DFT results

crystal; symmetry; case; theory; result
OsSbTe; P2_1/c, #14; (110) face, film thickness 8.9 Å; PET-OMat-S (machine-learned potential); specific surface energy 1.3 J/m^2
BaSn2F5I; Pmma, #51; Cl atom occupying a F lattice site (site 3 of 3), substituted fraction x = 1/20; DD-r²SCANH; "theoretical widest gap in the density of states around E_F 4.188 eV; theoretical gap between the highest occupied and lowest unoccupied levels 4.188 eV"